Simulation summary

crystal	space group	case	theory	frequency below which heat is carried in 100 nm grains (50%) [cm-1]	frequency below which heat is carried in 100 nm grains (90%) [cm-1]
AlTaO4	P21/c	at T = 300 K	r2SCAN meta-GGA	102	273
beta-FeSe	P4/nmm	at T = 300 K	r2SCAN+rVV10	58	197
ZnGaON	Pmc21	at T = 300 K	r2SCAN meta-GGA	107	213
BaSrCa2Se4	P2/m	at T = 600 K	r2SCAN+rVV10	61	119
ZnCr2Se2S2	F-43m	at T = 300 K	r2SCAN meta-GGA	65	136
LaCoTeO6	P312	at T = 600 K	r2SCAN+U	86	313
KPr(SeO4)2	P21/c	at 300 K	r2SCAN meta-GGA	44	152
Rb3Cu2Cl7	Ccce	at T = 300 K	r2SCAN+rVV10	33	105